First-principles data

r2SCAN run on Bi3TaO7 (C2221), (011) surface finished: surface energy σ = 0.57 J/m^2
r2SCAN+rVV10 run on cubic perovskite strontium germanate finished: shear modulus μ = 140 GPa, E-modulus = 340 GPa
r2SCAN run on V5Ge3 (P63/mcm, no. 193), (0001) facet finished: work function Φ = 3.67 eV
r2SCAN run on MgAl3B3O10 (P-1) finished: shear modulus μ = 161 GPa, E-modulus = 391 GPa